First-principles data

HSE06 run on F6In2RbY (R3, No. 146), at 3 GPa finished: frequency of the lowest Γ-point optical mode (negative values denote imaginary frequencies) = 30.52 cm⁻¹
r2SCAN run on Ag2LiNaSe4Zn2 (C222, No. 21) finished: cell volume per atom = 29 Å³/atom
HSE06 run on CdS2Zn (P4/mmm, No. 123) finished: largest normal-mode wavenumber at the simulation cell's Brillouin-zone center = 286.7 cm⁻¹
r2SCAN run on NSiTi2 (R-3m, No. 166) finished: frequency of the lowest Γ-point optical mode (negative values denote imaginary frequencies) = 176.4 cm⁻¹
r2SCAN+D3(BJ) run on Bi2Cl2STe (P3m1, No. 156), +2% uniaxial strain along [0001] finished: cell volume per atom = 31 Å³/atom
LDA run on AlAs2Ga5P4 (P3m1, No. 156), -2% uniaxial strain along [11-20] finished: strain energy per atom = 3.384 meV atom⁻¹, uniaxial stress (tension positive) = -2.649 GPa
PBEsol run on Sc2AlN3 (P-3m1) finished: isotropic shear modulus μ (Hill approximation) = 156.9 GPa, VRH Young's modulus = 381.9 GPa, second-order elastic constant C11 = 450.1 GPa, second-order elastic constant C12 = 125.3 GPa, second-order elastic constant C13 = 98.17 GPa
PBEsol run on NaSnAlF6 (P1) (remark: doubtful) finished: unit cell dimension a = 5.032 Å
r2SCAN run on AuCa2CuSn2Zn4 (Amm2, No. 38) finished: calculated bandgap = 0.0 eV
HSE06 run on AsRh (P63/mmc, No. 194), on the lattice of RhSb finished: density of states N(E) averaged over approximately EF ± 0.2 eV = 0.538 states/eV per atom, average Fermi velocity = 7.061 10⁵ m/s
MS-B86bl run on Ga3AlN2As2 (R3m), on the lattice of Ga3AlN2P2 finished: density of states N(E) averaged over approximately EF ± 0.2 eV = 0.105 states/eV per atom
PET-OMat-S (machine-learned potential) run on Ti3PtB4 (Pmmm) finished: cell volume per atom = 10 Å³/atom